SevenNet-0 (machine-learned potential) run on Y₂AsBi (space group P4/mmm) finished: polycrystalline shear modulus in the Voigt-Reuss-Hill approximation = 24.96 GPa, polycrystalline Young's modulus (Hill) = 66.53 GPa, stiffness matrix element C11 = 99.62 GPa, stiffness matrix element C12 = 71.88 GPa, stiffness matrix element C13 = 28.20 GPa, stiffness matrix element C33 = 141.0 GPa
SevenNet-l3i5 (machine-learned potential) run on CsMg2Cu2As3 (space group Pmmm) finished: polycrystalline shear modulus in the Voigt-Reuss-Hill approximation = 10.04 GPa, polycrystalline Young's modulus (Hill) = 27.14 GPa, ν_VRH = 0.352, polycrystalline longitudinal sound velocity = 3.081 km s⁻¹, polycrystalline transverse sound velocity = 1.473 km s⁻¹, Debye characteristic temperature from elastic data = 171.1 K